Simulation summary

r²SCAN on HSE06 geometries gives the Au(Si)–In(Si) pair in diamond cubic Si (Fd-3m) (charge q = 0, electron spin 1, symmetry ≈ C_3v) (remark: the ground state is unsure) a total net spin on gold atoms of 0.28 electrons, a total net spin on indium atoms of 0.02 electrons and a total net spin on silicon atoms of 1.70 electrons.